{"compound": "rhombohedral In3AlSb4", "space_group": "#166", "method": "PET-OMat-S (machine-learned potential)", "formation energy [eV/atom]": 0.05}
{"compound": "cubic spinel ZnGa2O4", "system": "-0.8% uniaxial strain parallel to [001]", "method": "r²SCAN", "remark": "doubtful", "hole mass (harmonic mean over directions) [m_e]": 1.601}
{"compound": "cubic Cr2Ru", "space_group": "#227", "method": "LDA", "remark": "doubtful: it includes the strain energy of another functional's geometry", "formation energy [eV/atom]": 0.05}
{"compound": "trigonal Ni2In3", "space_group": "#164", "system": "+1.5% uniaxial strain parallel to [11-20]", "method": "r²SCAN", "lattice constant a [Å]": 4.376, "lattice constant c [Å]": 5.301, "density [g/cm³]": 8.637, "mean distance to the nearest neighbour [Å]": 2.625, "shortest distance from Ni to its first shell of neighbours [Å]": 2.623, "longest distance from Ni to its first shell of neighbours [Å]": 2.969, "expt.": "unstrained Ni2In3 (δ', D5_13, P-3m1): a = 4.39, c = 5.3 Å"}
{"compound": "rhombohedral Ru2Co3Ni2", "space_group": "#160", "method": "SevenNet-0 (machine-learned potential)", "remark": "not the ground state", "lowest optical phonon at the zone centre (negative if imaginary) [cm⁻¹]": 39.80}
{"compound": "monoclinic Lu4GeAsSe2", "space_group": "#10", "method": "OFR2", "remark": "doubtful: it includes the strain energy of another functional's geometry", "formation energy [eV/atom]": -1.58}
{"compound": "orthorhombic ScSeCl", "space_group": "#59", "method": "r²SCAN50", "theoretical band gap [eV]": 4.95}
{"compound": "tetragonal La2InO2", "space_group": "#139", "method": "r²SCAN", "lattice constant a [Å]": 4.044, "lattice constant c [Å]": 14.99, "density [g/cm³]": 5.753, "mean distance to the nearest neighbour [Å]": 2.654}
{"compound": "Na5CuAs2", "space_group": "R-3m", "method": "MACE-MPA-0 (machine-learned potential)", "lowest optical phonon at the zone centre (negative if imaginary) [cm⁻¹]": 55.48}
{"compound": "tetragonal Nb5MoSn2", "space_group": "#115", "method": "PET-OMat-S (machine-learned potential)", "shear modulus (Hill average) [GPa]": 49.57, "Young's modulus (Hill average) [GPa]": 134.8, "elastic constant C11 [GPa]": 229.6, "elastic constant C12 [GPa]": 131.2, "elastic constant C13 [GPa]": 115.3, "elastic constant C33 [GPa]": 252.0}
{"compound": "Cu6Pb", "space_group": "R-3m", "method": "r²SCAN", "formation energy [eV/atom]": 0.16}
{"compound": "orthorhombic BeZn2Te3", "space_group": "#36", "method": "DD-r²SCANH", "onset of strong absorption (10 per μm) [eV]": 3.851, "reflectance at 589 nm [%]": 22.20, "refractive index at 589 nm": 2.782, "extinction coefficient at 589 nm": 0.000, "refractive index at 193 nm": 2.455, "extinction coefficient at 193 nm": 2.826}
{"compound": "orthorhombic RhAs", "space_group": "#62", "system": "uniaxial [001] strain of +1.6%, laterally clamped", "method": "PET-OMAD-S (machine-learned potential)", "energy relative to the unstrained cell [meV/atom]": 2.753, "uniaxial stress, positive in tension [GPa]": 3.541}
{"compound": "InCrO2", "space_group": "C2/m", "system": "+1.5% biaxial strain in the (010) plane", "method": "PBEsol", "net magnetic moment [μB/atom]": 0.00}
{"compound": "monoclinic Pd2SeS3", "space_group": "#4", "system": "-0.8% biaxial strain parallel to (001)", "method": "LDA", "density of states within about 0.4 eV of the Fermi level [states/eV per atom]": 0.152}
{"compound": "monoclinic Ti6TaAl5", "space_group": "#10", "method": "MACE-MPA-0 (machine-learned potential)", "volume [Å³/atom]": 16.5}
{"compound": "tetragonal Ga3PBi2", "space_group": "#123", "system": "constrained to the In3PBi2 lattice", "method": "LDA", "density of states within about 0.2 eV of the Fermi level [states/eV per atom]": 0.510}
{"compound": "orthorhombic Ta6NbWC4N4", "space_group": "#42", "system": "+2% uniaxial strain parallel to [010]", "method": "r²SCAN", "theoretical band gap [eV]": 0.00}
{"compound": "AuInGeSe2S2", "space_group": "C2", "system": "+1.6% uniaxial strain along [100], other dimensions held", "method": "BLYP", "theoretical band gap [eV]": 0.72}
{"compound": "rhombohedral TiSn3S7Se", "space_group": "#160", "system": "-1% uniaxial strain parallel to [0001]", "method": "GW (G0W0 from HSE06)", "theoretical smallest direct gap [eV]": 1.603}
{"compound": "rhombohedral MgCd2Sn2Se5", "space_group": "#166", "method": "PBEsol", "bulk modulus [GPa]": 63}
{"compound": "monoclinic Zn3Hg5S8", "space_group": "#6", "system": "constrained to the Zn3Cd5S8 lattice", "method": "r²SCAN", "hole mass (harmonic mean over directions) [m_e]": 0.240}
{"compound": "tetragonal Cs2TlCl5", "space_group": "#107", "system": "+1.5% uniaxial strain parallel to [110]", "method": "r²SCAN0", "theoretical smallest direct gap [eV]": 4.632, "energy relative to the unstrained cell [meV/atom]": 0.178, "uniaxial stress, positive in tension [GPa]": 0.149}
{"compound": "hexagonal EuCuAs", "space_group": "#189", "method": "SevenNet-0 (machine-learned potential)", "volume [Å³/atom]": 20.3}